Calculated properties

Within r2SCAN meta-GGA, polar orthorhombic (Pca21) Hf0.5Zr0.5O2 with Sc on 9.38% of the cation sites and V on 9.38% of the cation sites (stress-free, one quasi-random Hf13Zr13Sc3V3O64 cell) is found to have a mean static permittivity (at fixed strain) of 30.1, a static permittivity along the long axis a (at fixed strain) of 26.5, a static permittivity along b (at fixed strain) of 31.4 and a static permittivity along the polar axis c (at fixed strain) of 32.4. Within DFT (PBEsol), P42/nmc tetragonal Hf₀.₅Zr₀.₅O₂ containing 9.38% scandium and 9.38% phosphorus on the metal sites (relaxed lattice parameters and positions (zero stress), one Hf₁₃Zr₁₃Sc₃P₃O₆₄ SQS, no configurational averaging) (remark: the same calculation in r2SCAN+rVV10 missed its lab check; the tetragonal cell is distorted, and is tetragonal only on average; the cell is held, and may deform if free) is found to have a mean static permittivity (at fixed strain) of 34.5, a lowest principal static permittivity (at fixed strain) of 23.4, a middle principal static permittivity (at fixed strain) of 32.0 and a highest principal static permittivity (at fixed strain) of 48.1. Within DFT (PBEsol), polar orthorhombic (Pca21) Hf0.5Zr0.5O2 with La on 6.25% of the cation sites and H on 3.12% of the anion sites (stress-free, one quasi-random Hf15Zr15La2O62H2 cell) is found to have a mean static permittivity (at fixed strain) of 24.5, a static permittivity along the long axis a (at fixed strain) of 21.4, a static permittivity along b (at fixed strain) of 26.3 and a static permittivity along the polar axis c (at fixed strain) of 25.7. polar orthorhombic (Pca21) Hf0.5Zr0.5O2 with Pr on 6.25% of the cation sites and compensating vacancies on 1.56% of the O sites (stress-free, one quasi-random Hf15Zr15Pr2O63 cell) was studied in DFT-LDA, where its mean static permittivity (at fixed strain) equals 23.4, its static permittivity along the long axis a (at fixed strain) equals 20.5, its static permittivity along b (at fixed strain) equals 24.9 and its static permittivity along the polar axis c (at fixed strain) equals 24.9. Within r2SCAN meta-GGA, Al/P co-substituted Hf₀.₅Zr₀.₅O₂ (monoclinic, P21/c) with cation fractions of 3.12% and 3.12%, respectively (relaxed lattice parameters and positions (zero stress), one Hf₁₅Zr₁₅AlPO₆₄ SQS, no configurational averaging) is found to have a mean static permittivity (at fixed strain) of 19.0, a lowest principal static permittivity (at fixed strain) of 15.8, a middle principal static permittivity (at fixed strain) of 19.6 and a highest principal static permittivity (at fixed strain) of 21.5. Within DFT-LDA, monoclinic (P21/c) HfO2 with Sc on 12.5% of the cation sites and compensating vacancies on 3.12% of the O sites (clamped to the polar phase's (001) plane at 0% biaxial strain, in its own lowest orientation, one quasi-random Hf28Sc4O62 cell) (remark: not checked against measurements) is found to have a mean static permittivity (at fixed strain) of 16.8, a static permittivity normal to the film (at fixed strain, with its long axis along the film's normal and its twofold axis in the film's plane) of 14.7, a mean optical permittivity of 4.92, a lowest principal static permittivity (at fixed strain) of 14.4, a middle principal static permittivity (at fixed strain) of 17.9 and a highest principal static permittivity (at fixed strain) of 18.2. Ba-doped tetragonal (P42/nmc) Hf₀.₅Zr₀.₅O₂ with Ba on 6.25% of cation sites and compensating vacancies on 3.12% of O sites (epitaxially strained to the (001) plane of the polar phase at 0% biaxial strain, in its own lowest-energy orientation, single Hf₁₅Zr₁₅Ba₂O₆₂ SQS) was studied in r²SCAN+rVV10 (remark: this method missed its lab check; the tetragonal cell is distorted, and is tetragonal only on average), where its mean static permittivity (at fixed strain) equals 27.2, its static permittivity normal to the film (at fixed strain, with its fourfold axis in the film's plane) equals 30.9, its lowest principal static permittivity (at fixed strain) equals 23.0, its middle principal static permittivity (at fixed strain) equals 27.9 and its highest principal static permittivity (at fixed strain) equals 30.9. Within DFT (PBEsol), P42/nmc tetragonal ZrO₂ containing 9.38% gallium and 9.38% vanadium on the metal sites (relaxed lattice parameters and positions (zero stress), one Zr₂₆Ga₃V₃O₆₄ SQS, no configurational averaging) (remark: the same calculation in r2SCAN+rVV10 missed its lab check; the tetragonal cell is distorted, and is tetragonal only on average; functionals disagree widely) is found to have a mean static permittivity (at fixed strain) of 34.6, a lowest principal static permittivity (at fixed strain) of 20.2, a middle principal static permittivity (at fixed strain) of 34.2 and a highest principal static permittivity (at fixed strain) of 49.4.